When HfMn2Pt3Sb3 (space group Imm2) is calculated with r2SCAN, the net magnetic moment is 1.00 μB/atom.
We ran HSE06+D3 on Lu2MgAl4Te4S6 (space group P-3m1, trigonal) and found that its net magnetic moment is 0.00 μB/atom.
We ran r2SCAN on Sr2LaVO3N2 (space group P2_1/c, monoclinic) and found that its net magnetic moment is 0.00 μB/atom.
When ZnGa2AlGeN5 (space group P1, triclinic) is calculated with r2SCAN, the net magnetic moment is 0.00 μB/atom.
We ran r²SCAN+rVV10 on Hf2Pt2SnGe (space group P-4m2, tetragonal) and found that its net magnetic moment is 0.00 μB/atom.
When Mg5Ti3O8 (space group P-6m2) is calculated with r2SCAN, the net magnetic moment is 0.00 μB/atom.
We ran r2SCAN on VMn2C2 (space group Cmcm) and found that its net magnetic moment is 0.00 μB/atom.
When Se2S (space group C2, monoclinic) is calculated with r²SCAN+rVV10, the net magnetic moment is 0.00 μB/atom.
When MnFe4NiAl4 (space group R3m, rhombohedral) is calculated with r2SCAN, the net magnetic moment is 1.31 μB/atom.
When Ba2Th2SbAs3 (space group R-3m, rhombohedral) is calculated with r²SCAN+rVV10, the net magnetic moment is 0.00 μB/atom.
When Ca3Al2O5F2 (space group I4/mmm, tetragonal) is calculated with HSEsol, the net magnetic moment is 0.00 μB/atom.
We ran r2SCAN on MnAlAs2 (space group P3m1, trigonal) and found that its net magnetic moment is 1.00 μB/atom.
When KThPt4 (space group P6/mmm, hexagonal) is calculated with r2SCAN, the net magnetic moment is 0.00 μB/atom.
When Ca3LaAsSe3 (space group I-43m, cubic) is calculated with r²SCAN+rVV10, the net magnetic moment is 0.00 μB/atom.
We ran r²SCAN+rVV10 on Rh8CdZn7Sb8 (space group Immm) and found that its net magnetic moment is 0.00 μB/atom.
We ran r2SCAN on PdSi23O48 (space group C2, monoclinic) and found that its net magnetic moment is 0.00 μB/atom.